DFT results

Task: estimate the RPBE on r2SCAN geometries result for Sb substituting for Cu at the unstable stacking fault for 1/2[1-10] slip on (110) in cubic copper (Cu) (space group Fm-3m) (remark: not checked against measurements).
Answer: E_seg at the site nearest the fault plane, negative for binding -0.229 eV

Task: estimate the PBEsol on r2SCAN geometries result for Ge on Ga's site at the prismatic stacking fault on (11-20) in GaN (space group P63mc) (with a shift of 1/2[1-101], charge +1) (remark: not checked against measurements).
Answer: E_seg at the site nearest the fault plane, negative for binding 0.026 eV and segregation energy at the lowest-energy site near the fault (negative = bound) -0.114 eV